DFT results

When a top Si atom (originally bonded to 4 O) carrying 2 tfac (the surface has 2 H on its O atoms; tfac = trifluoroacetylacetonate) on a-SiO₂ with 1.4 free OH/nm² (A = 1.45 nm² per surface cell) is calculated with r2SCAN+rVV10 (remark: a state may be metastable; another Si also takes a fifth neighbour, which the equation doesn't show; one patch of a glass that a learned potential made; the site is in a strained three-membered ring; the surface is metastable, as it has a lower form), the outward movement of the Si atom is 1.04 Å and the no. of Si-surface bonds left is 1.